compound & space group & theory & magnetic moment per atom [μB/atom] \\
\hline
UO2Cl2 & Imma & r2SCAN+U & 0.00 \\